First-principles data

According to LAK on r2SCAN geometries, an O atom (bonded to 2 In and 2 Ga; 2.99 Å from the defect) at an O vacancy holding two H (charge +2; as one H on metal and a hydroxyl; the missing O was bonded to 2 In, 1 Ga and 1 Zn; nearest metals Ga at 2.0 Å, In at 2.2 Å, Zn at 2.5 Å, In at 2.5 Å and Zn at 3.2 Å) in am-InGaZnO4 (remark: such values missed their lab check; a learned potential made the glass) has a ¹⁷O quadrupolar coupling constant C_Q of -2.01 MHz.
According to LAK on r2SCAN geometries, an O atom (bonded to 3 Ga at 1.89 to 1.92 Å) in am-Ga2O3 (defect-free, quenched sample 1) (remark: such values missed their lab check; a learned potential made the glass) has a ¹⁷O quadrupolar coupling constant C_Q of 6.94 MHz.